Calculated properties

r2SCAN+rVV10 run on Ru(0001) (clean surface), tetrakis(dimethylamido)hafnium adsorbed on a full inhibitor layer of hexafluoroacetylacetone (enol) (bound by Hhfac → C5HO2F6* + ½ H2; 2.5 per nm²), surface cell area 1.57 nm² finished: shortest Hf–F distance between the molecule and an inhibitor (Hf in the molecule, F in the inhibitor) = 3.36 angstrom, elevation of the precursor's Hf above the highest non-hydrogen atom of the undisturbed layer = 1.9 angstrom, Bader charge of the adsorbate = 0.35 e